Calculated properties

According to r2SCAN on r2SCAN+rVV10 geometries, the adsorbed product of the step Ti(NMe2)4 → Ti(NMe2)3* + NMe2* on clean Ru(0001) surface (surface coverage 0.99 nm⁻²) (remark: the product may have lower forms) has a work function after adsorption of 3.17 eV.
According to r2SCAN on r2SCAN+rVV10 geometries, reacted O3 (split into O (on Ti) and O2 (on Ti)) on TiN(111), with a full layer of O in the places of the next N, and H on one O in three (coverage 1.08 per nm²) (remark: an idealized termination; other products may be lower) has a work function after adsorption of 4.66 eV.
According to r2SCAN on r2SCAN+rVV10 geometries, the adsorbed product of the step Ti(NMe2)4 → Ti(NMe2)3* + NMe2* on 0.5 ML O(3-fold hollow)/Mo(110)-(2×1) (surface coverage 0.89 nm⁻²) (remark: the product may have lower forms) has a work function after adsorption of 3.58 eV.
At the r2SCAN on r2SCAN+rVV10 geometries level, reacted GeCl4 (split into ClGe (on Ru) and 3 × Cl (on Al and Ru)) on clean RuAl(110) surface (surface coverage 1.00 nm⁻²) (remark: other products may be lower) shows a work function after adsorption of 5.11 eV.
According to r2SCAN on r2SCAN+rVV10 geometries, reacted H2O2 (split into H2O (on Ir) and O (on Ir)) on clean Ir(111) surface (surface coverage 0.98 nm⁻²) (remark: other products may be lower) has a work function after adsorption of 5.03 eV.
At the r2SCAN on r2SCAN+rVV10 geometries level, intact adsorbed iPrOH on bare Cu(111) (coverage 1.14 per nm²) shows a work function after adsorption of 3.92 eV.
At the r2SCAN on r2SCAN+rVV10 geometries level, intact adsorbed SiMe3(OH) on bare CoSi2(111), ending in a Si-Co-Si trilayer (coverage 0.91 per nm²) shows a work function after adsorption of 3.92 eV.
At the r2SCAN on r2SCAN+rVV10 geometries level, intact adsorbed EtOH on pristine (010) facet of Pnma NiSi (smallest lattice constant b) (surface coverage 0.89 nm⁻²) (remark: the thin slab distorts; the surface is metastable, as it has a lower form) shows a work function after adsorption of 3.92 eV.
According to r2SCAN on r2SCAN+rVV10 geometries, intact adsorbed iPrOH on bare NiAl(110) (coverage 1.08 per nm²) has a work function after adsorption of 3.61 eV.
According to r2SCAN on r2SCAN+rVV10 geometries, intact adsorbed imidazole on clean W(110) surface (surface coverage 0.88 nm⁻²) has a work function after adsorption of 3.97 eV.
According to r2SCAN on r2SCAN+rVV10 geometries, the adsorbed product of the step N-H* + HfCl4 → N-HfCl3* + HCl on θ-TaN(0001), with a full layer of NH in the places of the next N (surface coverage 1.12 nm⁻²) (remark: an idealized termination; the product may have lower forms) has a work function after adsorption of 5.82 eV.
According to r2SCAN on r2SCAN+rVV10 geometries, reacted H2S (split into SH (on Si and Ti) and H (on Si and Ti)) on bare C54-TiSi2(001) (coverage 0.64 per nm²) (remark: the thin slab distorts; the surface is metastable, as it has a lower form; other products may be lower) has a work function after adsorption of 3.78 eV.
At the r2SCAN on r2SCAN+rVV10 geometries level, intact adsorbed Si(OEt)4 on bare Rh(111) (coverage 1.01 per nm²) shows a work function after adsorption of 2.99 eV.
At the r2SCAN on r2SCAN+rVV10 geometries level, intact adsorbed EtOH on bare Co(0001) (coverage 1.19 per nm²) shows a work function after adsorption of 3.83 eV.